Computed values

RuIrZn6 in Pmm2
functional: r²SCAN
remark: elastically unstable
elastic constant (C11): 269 GPa
elastic constant (C12): 97.4 GPa
elastic constant (C13): 117 GPa
elastic constant (C22): 270 GPa
elastic constant (C23): 98.8 GPa
elastic constant (C33): 222 GPa

Sn3S4 in R-3m
functional: r²SCAN+rVV10
elastic constant (C11): 86.6 GPa
elastic constant (C12): 26.8 GPa
elastic constant (C13): 28.5 GPa
elastic constant (C33): 48.3 GPa
elastic constant (C44): 11.3 GPa
elastic constant (C14): 0.8 GPa